We ran DFT-PBEsol on the (0001) surface of Fe9PtPd2 (space group P-3m1) (6.4 Å film) and found that its surface energy γ is 2.23 J/m². When a neutral Hf monovacancy (V(Hf)) (site 3 of 3) in Hf₃ZrC₂N₂ (space group R3m) (32 atoms/cell) is calculated with DFT-PBEsol, the average DOS within approximately ±0.4 eV of the Fermi level is 0.177 states/eV per atom. When a neutral Pd monovacancy (V(Pd)) in CsCl-type CaPd (space group Pm-3m) (supercell size: 32 atoms, chemical potential limit: Ca-rich) is calculated with DFT-PBEsol, the E_form is -0.28 eV. When WP₂(100) surface (space group Cmc2₁) (slab thickness = 6.3 Å) is calculated with PET-OMAD-S (machine-learned potential), the surface energy γ is 2.43 J/m².